Computed values

Crystal & Space group & Case & Method & Average DOS within approximately ±0.4 eV of the Fermi level [states/eV per atom] \\
\hline
SrLaGe4 & P6/mmm & 1 + 1 superlattice & GGA-PBE & 0.493 \\
PtAu & P-6m2, no. 187 & - & GGA-PBEsol & 0.619 \\